Relaxed structures from a DFT study of these cases, among others:
- the reaction Zr(NMe2)3* + F* + HNMe2(g) → Zr(NMe2)4* + HF(g) at a top Zr atom (originally bonded to 6 F) on β-ZrF4(-111)
- the reaction Zr(NMe2)4* → Zr vacancy + Zr(NMe2)4(g) at a top Zr atom (originally bonded to 6 F) on β-ZrF4(-111)
- the reaction Zr* + 4 F* → Zr vacancy + ZrF4(g) at a top Zr atom (originally bonded to 6 F) on β-ZrF4(-111)
- the reaction Zr* + 4 F* + 4 HNMe2(g) → Zr vacancy + Zr(NMe2)4(g) + 4 HF(g) at a top Zr atom (originally bonded to 6 F) on β-ZrF4(-111)
- the etch reaction ZrF4(s) + 4 HNMe2(g) → Zr(NMe2)4(g) + 4 HF(g) of bulk ZrF4 (C2/c)
- the reaction Zr(NMe2)3* + F* + Ga(NMe2)3(g) → Zr(NMe2)4* + GaF(NMe2)2(g) at a top Zr atom (originally bonded to 6 F) on β-ZrF4(-111)
- the reaction Zr* + 4 F* + 4 Ga(NMe2)3(g) → Zr vacancy + Zr(NMe2)4(g) + 4 GaF(NMe2)2(g) at a top Zr atom (originally bonded to 6 F) on β-ZrF4(-111)
- a top Zr atom (originally bonded to 6 F) carrying 3 NMe2 (the surface has 3 F fewer) on β-ZrF4(-111)

They can include metastable forms and reference structures, such as a clean host or a free molecule. Learned potentials proposed many of the starting structures, and made any amorphous part.

A slab (C8F104H24N4Zr27), relaxed in r2SCAN+rVV10 with the first 40 atoms held:
167
Lattice="12.5928 0 0 -5.6259 14.2797 0 0 0 30" pbc="T T F"
F 6.562 5.092 6
F 6.148 13.282 6.018
F -0.37 8.184 6.238
F 1.135 10.67 6.421
F 6.27 8.835 6.526
F -0.159 4.394 6.559
F 0.443 13.901 6.705
F 3.51 0.959 6.776
F 0.489 1.557 6.794
F 4.364 11.042 6.801
F -3.847 11.376 6.829
F 8.179 2.036 6.931
F 2.119 6.652 6.933
F -2.265 6.295 7.135
F 5.268 2.695 7.272
Zr 12.093 0.12 7.498
Zr 0.02 9.569 7.461
F -1.667 10.677 7.642
F 10.385 1.208 7.726
Zr 5.885 4.556 7.659
F 4.163 5.598 7.713
Zr 5.387 9.849 7.846
Zr 4.942 0.502 7.925
Zr -1.109 5.087 8.024
F 9.955 3.728 8.215
F 3.912 8.376 8.154
F -2.123 13.208 8.306
F -4.617 13.315 8.34
F 6.993 10.913 8.529
F 7.528 3.866 8.616
F 1.436 8.527 8.563
Zr -3.421 11.593 8.655
F 5.202 13.104 8.728
Zr 8.681 2.07 8.759
F 0.542 6.084 8.799
Zr 2.582 6.747 8.757
F -1.248 8.412 8.835
F 6.688 1.378 8.873
F 6.454 6.139 8.859
F 0.396 10.797 9.154
F 6.201 8.545 9.359
F -3.398 9.622 9.415
F 0.083 13.373 9.371
F 8.832 0.103 9.48
F -0.116 1.061 9.47
F 3.81 1.641 9.536
F -0.364 3.689 9.503
F 4.89 4.034 9.483
F 4.444 10.845 9.561
F 2.571 4.784 9.699
F -1.995 6.088 9.761
F 4.326 6.758 10.057
F 10.307 2.119 10.244
F -1.736 11.563 10.18
F 2.193 12.144 10.16
F 8.27 7.345 10.281
Zr -2.405 8.013 10.441
Zr 4.116 12.709 10.371
F -4.254 12.109 10.606
F 7.952 2.514 10.826
Zr 3.566 3.249 10.797
Zr 6.25 7.031 10.776
F 1.897 7.278 10.784
Zr 0.197 11.907 10.815
Zr -0.438 2.313 11.035
F 1.539 2.873 11.064
F -0.479 7.94 11.11
F 5.997 13.044 11.103
F 6.824 5.112 11.192
F 5.48 2.902 11.413
F 0.876 9.934 11.418
F 5.796 8.968 11.657
F -0.264 13.758 11.726
F 0.52 0.651 11.903
F -2.515 9.411 11.852
F 3.689 13.978 11.945
F 4.075 11.398 11.977
F -0.866 4.079 12.051
F -2.552 6.753 12.171
F 3.187 9.015 12.162
F -2.884 13.63 12.241
F 3.51 1.73 12.26
F 3.487 4.578 12.314
F 4.958 6.716 12.39
Zr 1.097 8.159 12.472
F -0.886 11.39 12.506
F 1.546 12.071 12.523
Zr -4.914 12.88 12.492
Zr 7.12 3.269 12.58
F 7.364 7.277 12.636
F 11.01 1.732 12.671
F 8.87 4.318 12.682
F 0.007 6.391 12.928
F 6.382 11.248 12.92
F -3.73 11.232 13.101
Zr 4.787 9.828 13.175
Zr 4.326 0.095 13.43
F 5.921 1.573 13.367
F 8.443 1.824 13.39
F 5.913 4.607 13.45
F 2.391 6.798 13.388
F -0.664 8.866 13.525
Zr -1.821 5.345 13.554
F 5.771 13.555 13.58
Zr 9.885 0.509 13.892
H 1.997 3.083 13.905
F 1.631 9.627 13.966
Zr -2.046 10.436 13.967
Zr 4.134 5.859 14.126
F -3.289 8.692 14.136
F -4.478 13.514 14.227
F 4.275 8.282 14.296
F 6.521 9.245 14.327
F -1.973 12.639 14.321
F 0.363 13.382 14.342
H 0.423 2.407 14.382
F 2.928 13.388 14.448
F 10.63 3.684 14.497
H 0.71 4.15 14.511
F 8.891 5.988 14.533
F 3.672 10.978 14.465
C 1.197 3.155 14.643
Zr 1.602 11.674 14.573
Zr 7.695 7.597 14.7
H 7.097 3.158 14.844
F 3.955 4.039 14.84
F 3.628 1.093 14.91
F 5.978 6.519 14.993
F -0.236 10.916 14.998
F -1.255 6.277 15.1
F 10.282 1.008 15.655
F -2.687 10.51 15.737
F 3.384 6.369 15.777
H 7.065 0.745 15.86
N 1.694 2.97 15.967
C 6.723 3.313 15.957
H 6.329 4.329 15.959
N 5.801 2.364 16.376
F 1.903 11.856 16.42
H 7.684 3.286 16.497
F 7.888 7.896 16.545
H 2.033 0.086 16.584
C 6.452 1.105 16.698
H -0.068 2.036 16.695
Zr 3.632 2.698 16.764
H 5.716 0.336 16.931
C 0.613 2.868 16.931
H 0.006 3.787 16.963
H -2.471 13.262 17.399
C -3.08 14.172 17.528
H 7.125 1.205 17.563
N 3.352 1.028 17.928
H 1.009 2.697 17.937
H 2.017 5.064 17.851
N 3.912 4.193 18.136
H -3.844 13.94 18.285
H 3.261 6.185 18.402
C 2.888 5.157 18.5
H 5.865 3.647 18.69
H 5.519 5.382 18.82
C 5.095 4.375 18.951
C 3.96 0.814 19.222
H -1.028 14.196 19.227
H 4.58 1.667 19.508
H 2.564 5.018 19.542
H 3.202 0.673 20.007
H 4.868 4.261 20.022

A slab (C8F104H24N4Zr27), relaxed in r2SCAN+rVV10 with the first 40 atoms held:
167
Lattice="12.5928 0 0 -5.6259 14.2797 0 0 0 30" pbc="T T F"
F 6.562 5.092 6
F 6.148 13.282 6.018
F -0.37 8.184 6.238
F 1.135 10.67 6.421
F 6.27 8.835 6.526
F -0.159 4.394 6.559
F 0.443 13.901 6.705
F 3.51 0.959 6.776
F 0.489 1.557 6.794
F 4.364 11.042 6.801
F -3.847 11.376 6.829
F 8.179 2.036 6.931
F 2.119 6.652 6.933
F -2.265 6.295 7.135
F 5.268 2.695 7.272
Zr 12.093 0.12 7.498
Zr 0.02 9.569 7.461
F -1.667 10.677 7.642
F 10.385 1.208 7.726
Zr 5.885 4.556 7.659
F 4.163 5.598 7.713
Zr 5.387 9.849 7.846
Zr 4.942 0.502 7.925
Zr -1.109 5.087 8.024
F 9.955 3.728 8.215
F 3.912 8.376 8.154
F -2.123 13.208 8.306
F -4.617 13.315 8.34
F 6.993 10.913 8.529
F 7.528 3.866 8.616
F 1.436 8.527 8.563
Zr -3.421 11.593 8.655
F 5.202 13.104 8.728
Zr 8.681 2.07 8.759
F 0.542 6.084 8.799
Zr 2.582 6.747 8.757
F -1.248 8.412 8.835
F 6.688 1.378 8.873
F 6.454 6.139 8.859
F 0.396 10.797 9.154
F 6.201 8.545 9.359
F -3.398 9.622 9.415
F 0.082 13.374 9.373
F 8.832 0.104 9.48
F -0.115 1.061 9.471
F 3.809 1.64 9.537
F -0.364 3.689 9.503
F 4.891 4.033 9.484
F 4.444 10.845 9.561
F 2.572 4.783 9.7
F -1.994 6.089 9.761
F 4.326 6.758 10.058
F 10.306 2.121 10.244
F -1.736 11.563 10.181
F 2.192 12.145 10.16
F 8.271 7.344 10.279
Zr -2.405 8.013 10.441
Zr 4.116 12.709 10.371
F -4.254 12.11 10.607
F 7.95 2.515 10.824
Zr 3.565 3.248 10.798
Zr 6.25 7.031 10.776
F 1.897 7.278 10.784
Zr 0.197 11.907 10.816
Zr -0.439 2.312 11.036
F 1.538 2.875 11.066
F -0.479 7.94 11.11
F 5.996 13.045 11.104
F 6.822 5.111 11.19
F 5.48 2.899 11.414
F 0.877 9.934 11.417
F 5.798 8.968 11.657
F -0.268 13.757 11.73
F 0.518 0.653 11.905
F -2.516 9.41 11.852
F 3.686 13.978 11.945
F 4.074 11.399 11.976
F -0.866 4.08 12.051
F -2.552 6.753 12.171
F 3.188 9.015 12.161
F -2.887 13.633 12.245
F 3.508 1.731 12.262
F 3.487 4.579 12.314
F 4.958 6.717 12.391
Zr 1.097 8.16 12.471
F -0.886 11.387 12.506
F 1.545 12.071 12.524
Zr -4.914 12.88 12.493
Zr 7.121 3.27 12.578
F 7.364 7.275 12.634
F 11.008 1.734 12.671
F 8.87 4.318 12.677
F 0.007 6.39 12.927
F 6.382 11.248 12.921
F -3.73 11.232 13.101
Zr 4.787 9.827 13.175
Zr 4.325 0.097 13.433
F 5.919 1.572 13.37
F 8.441 1.825 13.39
F 5.913 4.607 13.448
F 2.39 6.8 13.386
F -0.665 8.866 13.524
Zr -1.821 5.346 13.554
F 5.769 13.556 13.581
Zr 9.882 0.509 13.892
H 1.994 3.082 13.912
F 1.632 9.627 13.965
Zr -2.047 10.436 13.967
Zr 4.134 5.859 14.125
F -3.29 8.691 14.135
F -4.48 13.511 14.23
F 4.273 8.284 14.297
F 6.521 9.243 14.326
F -1.973 12.637 14.322
F 0.362 13.381 14.346
H 0.42 2.409 14.395
F 10.628 3.687 14.498
H 0.709 4.153 14.518
F 8.889 5.986 14.531
F 3.673 10.98 14.463
F 2.926 13.389 14.451
Zr 1.601 11.673 14.574
C 1.194 3.157 14.652
Zr 7.694 7.596 14.701
H 7.084 3.157 14.84
F 3.957 4.039 14.841
F 3.623 1.092 14.913
F 5.978 6.518 14.993
F -0.236 10.915 14.999
F -1.258 6.282 15.099
F 10.275 1.014 15.655
F -2.686 10.508 15.738
F 3.381 6.368 15.775
H 7.062 0.736 15.868
N 1.695 2.976 15.975
C 6.725 3.306 15.957
H 6.336 4.324 15.97
N 5.801 2.359 16.378
F 1.912 11.844 16.42
H 7.691 3.268 16.486
F 7.89 7.889 16.546
H 2.026 0.097 16.593
C 6.448 1.099 16.704
H -0.072 2.061 16.711
Zr 3.635 2.701 16.767
H 5.708 0.333 16.935
C 0.617 2.887 16.942
H 0.019 3.811 16.974
H -2.495 13.268 17.423
C -3.094 14.185 17.541
H 7.118 1.197 17.572
N 3.348 1.036 17.935
H 1.014 2.715 17.948
H 2.032 5.078 17.854
N 3.923 4.198 18.136
H -3.864 13.969 18.296
H 3.282 6.194 18.403
C 2.905 5.167 18.501
H 5.874 3.642 18.687
H 5.539 5.38 18.814
C 5.109 4.375 18.949
C 3.953 0.826 19.231
H -1.042 14.203 19.242
H 4.581 1.674 19.511
H 2.581 5.03 19.544
H 3.194 0.696 20.016
H 4.884 4.265 20.02

A slab (C8F104H24N4Zr27), relaxed in r2SCAN+rVV10 with the first 40 atoms held:
167
Lattice="12.5928 0 0 -5.6259 14.2797 0 0 0 30" pbc="T T F"
F 6.562 5.092 6
F 6.148 13.282 6.018
F -0.37 8.184 6.238
F 1.135 10.67 6.421
F 6.27 8.835 6.526
F -0.159 4.394 6.559
F 0.443 13.901 6.705
F 3.51 0.959 6.776
F 0.489 1.557 6.794
F 4.364 11.042 6.801
F -3.847 11.376 6.829
F 8.179 2.036 6.931
F 2.119 6.652 6.933
F -2.265 6.295 7.135
F 5.268 2.695 7.272
Zr 12.093 0.12 7.498
Zr 0.02 9.569 7.461
F -1.667 10.677 7.642
F 10.385 1.208 7.726
Zr 5.885 4.556 7.659
F 4.163 5.598 7.713
Zr 5.387 9.849 7.846
Zr 4.942 0.502 7.925
Zr -1.109 5.087 8.024
F 9.955 3.728 8.215
F 3.912 8.376 8.154
F -2.123 13.208 8.306
F -4.617 13.315 8.34
F 6.993 10.913 8.529
F 7.528 3.866 8.616
F 1.436 8.527 8.563
Zr -3.421 11.593 8.655
F 5.202 13.104 8.728
Zr 8.681 2.07 8.759
F 0.542 6.084 8.799
Zr 2.582 6.747 8.757
F -1.248 8.412 8.835
F 6.688 1.378 8.873
F 6.454 6.139 8.859
F 0.396 10.797 9.154
F 6.319 8.579 9.29
F -3.411 9.625 9.427
F 0.082 13.398 9.404
F 8.84 0.109 9.495
F -0.088 1.004 9.466
F 3.866 1.681 9.511
F -0.354 3.678 9.5
F 4.966 4.041 9.534
F 4.434 10.841 9.555
F 2.637 4.802 9.755
F -1.899 6.097 9.79
F 4.369 6.825 10.055
F 8.342 7.253 10.121
F -1.76 11.533 10.149
F 10.327 2.126 10.182
F 2.187 12.167 10.215
Zr 4.116 12.703 10.421
Zr -2.386 8.021 10.45
Zr 6.321 7.124 10.683
F -4.224 12.148 10.707
F 7.94 2.621 10.799
Zr 3.644 3.216 10.836
F 1.909 7.286 10.764
Zr 0.165 11.91 10.827
Zr -0.421 2.262 10.999
F 1.606 2.745 10.968
F -0.455 8.208 11.078
F 6.04 12.853 11.091
F 6.888 5.171 11.245
F 1.092 10.003 11.407
F 5.58 2.999 11.55
F 5.771 8.988 11.567
F -0.597 13.618 11.74
F -2.631 9.367 11.892
F 0.398 0.59 11.953
F 4.088 11.309 12.009
F 3.739 14.017 11.955
F -0.528 3.999 12.117
F 3.589 1.702 12.175
F 9.244 4.314 12.188
F -2.441 6.768 12.166
F 3.269 8.874 12.192
F 5.123 6.684 12.34
F 3.396 4.597 12.391
F 7.511 7.368 12.433
Zr 1.126 8.22 12.434
F -0.884 11.163 12.443
F 10.916 1.783 12.549
Zr 7.34 3.573 12.524
F 1.429 12.196 12.558
Zr -4.995 12.825 12.576
F -3.138 13.743 12.6
F 0.054 6.452 12.658
F 6.379 11.104 13.066
Zr 4.827 9.705 13.226
F -3.761 11.241 13.177
F 8.398 2.043 13.357
Zr -1.591 5.256 13.45
F 2.341 6.771 13.445
F 5.894 1.421 13.491
F 5.668 13.423 13.469
Zr 4.36 0.123 13.609
F 5.53 4.299 13.629
F -0.669 8.78 13.568
H 1.493 1.646 13.938
F 7.768 5.127 13.921
F 1.668 9.631 13.918
Zr 9.931 0.638 14.005
Zr 4.156 5.891 13.974
Zr -2.056 10.369 13.987
F 9.107 8.757 14.15
F 6.473 8.882 14.24
F 10.438 3.632 14.338
F -1.921 12.478 14.332
H 2.391 3.117 14.357
F 4.172 8.059 14.363
F 3.061 13.284 14.371
Zr 7.83 7.204 14.519
F 3.718 10.824 14.493
Zr 1.655 11.697 14.577
F -4.739 13.278 14.56
F 0.403 13.371 14.605
C 2.143 2.1 14.687
F 9.732 6.369 14.682
N 3.328 1.293 14.867
F -0.368 5.44 14.891
F 5.9 6.427 14.946
F -0.16 10.866 14.947
F 11.669 1.043 14.953
F 3.423 5.103 15.524
H 1.582 2.198 15.626
F 9.191 1.188 15.663
H 4.552 2.797 15.729
F -2.507 10.315 15.826
C 4.21 1.775 15.925
H 5.1 1.138 16.017
H 6.152 11.402 16.313
F 7.854 7.504 16.375
F 1.98 11.737 16.439
H -2.605 13.859 16.501
H 4.394 11.454 16.566
Zr -5.452 14.058 16.55
H 11.268 2.502 16.655
H 3.703 1.749 16.896
H 0.058 3.551 16.992
C 5.355 11.753 16.984
H -2.205 12.247 17.089
N 5.425 13.195 17.165
C -2.72 13.178 17.35
C -0.531 2.702 17.371
N 0.304 1.529 17.604
N -4.127 12.952 17.624
H 3.387 13.482 17.63
H 5.48 11.222 17.937
C 4.38 13.698 18.037
H 10.103 0.497 18.154
H -2.207 13.622 18.217
H -0.996 3.025 18.311
H 1.902 2.673 18.392
H -3.944 10.997 18.405
C 1.262 1.817 18.657
C -4.304 11.993 18.693
H 1.897 0.954 18.855
H 7.239 11.92 18.975
H 4.446 13.23 19.029
H 0.748 2.083 19.59
H -3.74 12.301 19.585

A slab (C8F104H24N4Zr27), relaxed in r2SCAN+rVV10 with the first 40 atoms held:
167
Lattice="12.5928 0 0 -5.6259 14.2797 0 0 0 30" pbc="T T F"
F 6.562 5.092 6
F 6.148 13.282 6.018
F -0.37 8.184 6.238
F 1.135 10.67 6.421
F 6.27 8.835 6.526
F -0.159 4.394 6.559
F 0.443 13.901 6.705
F 3.51 0.959 6.776
F 0.489 1.557 6.794
F 4.364 11.042 6.801
F -3.847 11.376 6.829
F 8.179 2.036 6.931
F 2.119 6.652 6.933
F -2.265 6.295 7.135
F 5.268 2.695 7.272
Zr 12.093 0.12 7.498
Zr 0.02 9.569 7.461
F -1.667 10.677 7.642
F 10.385 1.208 7.726
Zr 5.885 4.556 7.659
F 4.163 5.598 7.713
Zr 5.387 9.849 7.846
Zr 4.942 0.502 7.925
Zr -1.109 5.087 8.024
F 9.955 3.728 8.215
F 3.912 8.376 8.154
F -2.123 13.208 8.306
F -4.617 13.315 8.34
F 6.993 10.913 8.529
F 7.528 3.866 8.616
F 1.436 8.527 8.563
Zr -3.421 11.593 8.655
F 5.202 13.104 8.728
Zr 8.681 2.07 8.759
F 0.542 6.084 8.799
Zr 2.582 6.747 8.757
F -1.248 8.412 8.835
F 6.688 1.378 8.873
F 6.454 6.139 8.859
F 0.396 10.797 9.154
F 8.79 0.061 9.39
F 6.23 8.561 9.352
F -3.43 9.616 9.363
F 0.074 13.384 9.39
F -0.005 1.074 9.46
F -0.338 3.71 9.519
F 4.396 10.825 9.531
F 3.937 1.621 9.583
F 5.031 4.019 9.592
F 2.691 4.796 9.806
F -1.973 6.083 9.773
F 4.312 6.809 10.073
F 8.278 7.289 10.12
F 10.395 2.029 10.175
F -1.765 11.578 10.17
F 2.143 12.113 10.179
Zr 4.062 12.685 10.338
Zr -2.452 8.028 10.392
F -4.326 12.088 10.611
F 8.075 2.603 10.726
F 1.863 7.384 10.73
Zr 6.22 7.061 10.753
Zr 0.145 11.94 10.814
Zr 3.749 3.192 10.923
Zr -0.374 2.316 11.021
F 1.68 2.767 11.054
F -0.52 7.796 11.148
F 5.932 13.001 11.098
F 6.934 5.137 11.309
F 0.647 9.966 11.441
F 5.697 2.789 11.594
F 5.604 8.981 11.58
F -2.452 9.501 11.734
F -0.26 13.858 11.753
F 3.575 14.004 11.823
F 9.527 4.286 11.939
F 0.427 0.648 11.957
F 4.074 11.379 11.97
F -0.52 4.102 12.11
F -2.667 6.892 12.14
F 3.077 9.081 12.208
F 3.646 1.602 12.316
F -3.081 13.588 12.277
F 3.794 4.498 12.41
F 5.048 6.613 12.429
F 7.426 7.487 12.39
Zr 7.513 3.48 12.519
Zr 1.037 8.201 12.456
F 1.444 12.025 12.514
Zr 7.497 12.862 12.517
F 10.901 1.889 12.593
F -1.076 11.68 12.551
F 7.548 1.36 12.953
F -3.826 11.256 13.069
F 6.26 11.262 13.108
F -0.195 6.466 13.223
F 2.295 6.809 13.154
Zr 4.766 9.769 13.217
Zr -1.873 5.302 13.291
Zr -1.45 14.08 13.415
F -0.767 8.926 13.49
F 5.473 13.789 13.502
Zr 9.513 0.756 13.71
F 8.252 5.314 13.695
F 6.123 3.884 13.79
F 8.97 2.871 13.915
F 9.057 8.862 13.923
Zr -2.148 10.425 13.947
F 1.541 9.611 13.988
F 6.465 8.979 14.204
Zr 3.955 5.969 14.309
F 4.174 8.175 14.308
F -4.732 13.433 14.279
F 0.282 13.366 14.338
F 2.814 13.383 14.349
Zr 7.871 7.294 14.441
H 1.69 2.569 14.474
F 2.498 4.581 14.478
F 3.62 10.912 14.482
F -2.226 12.578 14.52
Zr 1.589 11.673 14.579
F -1.466 4.177 14.736
F 6.057 6.375 14.703
F 9.929 6.637 14.689
F 4.147 1.054 14.815
F -0.294 10.974 14.907
H 0.082 1.983 14.964
C 1.118 2.153 15.304
F 9.92 1 15.527
H 1.529 1.164 15.544
H 4.374 3.069 15.625
F 2.659 6.833 15.616
F -2.616 10.267 15.761
H -0.85 7.909 16.047
H 0.918 8.094 16.091
H 5.913 3.75 16.188
N 4.247 5.076 16.27
F 7.884 7.594 16.298
C 4.83 3.734 16.355
F 1.839 11.798 16.436
N 1.149 3.02 16.464
C 0.064 7.657 16.606
Zr 1.857 4.96 16.66
N 0.212 6.225 16.75
H -1.878 5.943 16.937
H 5.986 5.977 17.11
H -0.655 2.219 17.234
C 4.9 5.956 17.248
H 4.522 6.978 17.166
H 4.656 3.313 17.351
C 0.391 2.381 17.532
H -0.897 4.596 17.511
C -0.943 5.684 17.451
H -0.031 8.158 17.584
H 0.812 1.395 17.774
H 4.69 5.607 18.262
H 0.4 2.987 18.438
H -1.013 6.082 18.475
H 2.939 2.967 18.73
N 2.176 4.926 18.696
H 1.416 6.844 19.078
C 2.812 3.827 19.391
C 1.91 6.024 19.601
H 3.8 4.101 19.795
H 2.835 6.416 20.052
H 2.203 3.497 20.246
H 1.261 5.709 20.432

A slab (C8F104H24N4Zr27), relaxed in r2SCAN+rVV10 with the first 40 atoms held:
167
Lattice="12.5928 0 0 -5.6259 14.2797 0 0 0 30" pbc="T T F"
F 6.562 5.092 6
F 6.148 13.282 6.018
F -0.37 8.184 6.238
F 1.135 10.67 6.421
F 6.27 8.835 6.526
F -0.159 4.394 6.559
F 0.443 13.901 6.705
F 3.51 0.959 6.776
F 0.489 1.557 6.794
F 4.364 11.042 6.801
F -3.847 11.376 6.829
F 8.179 2.036 6.931
F 2.119 6.652 6.933
F -2.265 6.295 7.135
F 5.268 2.695 7.272
Zr 12.093 0.12 7.498
Zr 0.02 9.569 7.461
F -1.667 10.677 7.642
F 10.385 1.208 7.726
Zr 5.885 4.556 7.659
F 4.163 5.598 7.713
Zr 5.387 9.849 7.846
Zr 4.942 0.502 7.925
Zr -1.109 5.087 8.024
F 9.955 3.728 8.215
F 3.912 8.376 8.154
F -2.123 13.208 8.306
F -4.617 13.315 8.34
F 6.993 10.913 8.529
F 7.528 3.866 8.616
F 1.436 8.527 8.563
Zr -3.421 11.593 8.655
F 5.202 13.104 8.728
Zr 8.681 2.07 8.759
F 0.542 6.084 8.799
Zr 2.582 6.747 8.757
F -1.248 8.412 8.835
F 6.688 1.378 8.873
F 6.454 6.139 8.859
F 0.396 10.797 9.154
F 6.186 8.543 9.389
F -3.418 9.618 9.387
F 0.047 13.429 9.45
F 8.849 0.109 9.48
F -0.145 1.018 9.481
F 3.874 1.745 9.493
F -0.343 3.651 9.455
F 5.027 4.025 9.573
F 2.611 4.774 9.637
F 4.433 10.842 9.567
F -1.976 6.089 9.761
F 4.316 6.755 10.077
F 8.249 7.324 10.216
F -1.744 11.548 10.184
F 2.178 12.181 10.172
F 10.293 2.149 10.265
Zr -2.439 8.025 10.413
Zr 4.119 12.704 10.374
F -4.253 12.088 10.6
F 7.887 2.43 10.766
Zr 3.596 3.319 10.829
Zr 6.24 6.995 10.788
F 1.889 7.26 10.804
Zr 0.172 11.924 10.841
Zr -0.425 2.304 11.014
F 1.577 2.801 10.986
F -0.505 8.044 11.082
F 5.997 13.028 11.105
F 7.078 5.138 11.305
F 0.914 9.966 11.386
F 5.608 8.823 11.657
F 5.358 3.559 11.889
F -2.593 9.374 11.857
F -0.388 13.672 11.871
F 3.687 13.998 11.941
F 0.48 0.675 11.951
F -0.784 4.084 11.987
F 4.068 11.401 12.001
F 3.723 1.721 12.08
F -2.585 6.783 12.115
F 3.123 9.039 12.198
F 3.145 4.632 12.308
F -3.006 13.708 12.323
F 9.166 4.218 12.427
F 5.028 6.314 12.394
Zr 1.061 8.217 12.441
Zr 7.287 3.325 12.51
F -0.879 11.275 12.507
F 1.56 12.048 12.526
Zr -4.874 12.891 12.505
F 7.366 7.408 12.562
F 11.031 1.768 12.695
F -0.046 6.42 12.783
F 6.389 11.158 12.866
F -3.696 11.222 13.072
F 6.052 1.593 13.166
Zr 4.784 9.824 13.189
F 8.498 1.86 13.427
Zr -1.808 5.363 13.444
H 0.944 4.697 13.472
F -0.699 8.85 13.538
F 5.775 13.531 13.548
Zr 4.392 0.268 13.612
H 1.766 3.151 13.57
F 2.233 6.912 13.565
Zr 9.91 0.494 13.872
F 1.582 9.632 13.985
Zr -2.066 10.43 13.981
C 1.3 3.935 14.164
Zr 3.907 5.821 14.225
F 4.325 8.132 14.153
F -3.335 8.717 14.23
F 7.223 4.033 14.261
F -1.899 12.725 14.277
F -4.568 13.262 14.346
F 0.48 13.358 14.338
F 2.83 1.359 14.351
F 4.649 3.922 14.447
F 8.922 6 14.351
F 6.477 9.215 14.385
F 10.74 3.751 14.491
F 3.669 10.891 14.518
F 3.011 13.335 14.463
Zr 1.6 11.66 14.574
H 0.448 3.5 14.691
F 6.058 6.29 14.722
Zr 7.639 7.522 14.657
F -1.275 6.351 14.985
F -0.254 10.93 15.021
N 2.247 4.517 15.131
H 6.698 2.094 15.447
H 0.657 1.545 15.487
F 10.332 1.001 15.637
N 4.898 1.009 15.698
H 0.959 6.116 15.723
F -2.705 10.634 15.748
H 6.925 0.42 15.996
F 3.871 6.464 16.008
C 6.288 1.307 16.074
Zr 3.436 2.788 16.059
C 1.452 5.238 16.15
H 6.298 4.065 16.433
F 1.904 11.842 16.433
H -2.248 13.965 16.422
H 0.667 4.584 16.544
F 7.765 7.677 16.532
C 0.687 1.421 16.569
H -0.588 13.367 16.619
C -1.223 14.259 16.65
H 0.574 0.347 16.768
H -0.18 1.936 17.001
H 2.086 5.567 16.967
H 6.328 1.641 17.115
N 1.936 1.92 17.122
C 5.825 4.355 17.369
H 5.831 5.45 17.426
N 4.461 3.854 17.454
H 4.433 0.366 17.676
H 6.437 3.975 18.198
C 2.034 1.576 18.53
C 3.816 4.387 18.646
H 3.86 5.483 18.638
H 1.942 0.489 18.665
H 2.767 4.095 18.701
H 2.993 1.882 18.951
H 1.237 2.05 19.119
H 4.318 4.039 19.56
